Simulation summary

Calculations on Mg3V2O8 (0001) in R-3m, no. 166 (d_slab = 13.7 Å) with r²SCAN yield a surface energy σ of 1.8 J/m^2. With r²SCAN, we obtain for a Zn_Pt center in RuPt in P4/nmm, no. 129 (1/16 substitution) a substitution energy of -0.4 eV.